Computed values

a free-standing (10-10) film of 3 cation layers cut from wurtzite (P63mc) GaN, bare; r2SCAN+rVV10 (remark: not checked against measurements); surface stress fxx (x along the 3.19 Å cell edge, tensile > 0): -1.96 N/m; tension-positive surface stress at right angles to the cell's 3.19 Å side: -1.29 N/m; shear surface stress along the 3.19 Å cell edge (absolute value): 0.00 N/m